According to DFT-r2SCAN, tetragonal DyEu₂NbO₆ (I4/m) has a separation of the two highest valence bands in the VBM spin channel of 0.00 eV.

According to DFT-r2SCAN, monoclinic BaCsO₃Rh (C2/m) has a separation of the two highest valence bands in the VBM spin channel of 0.08 eV.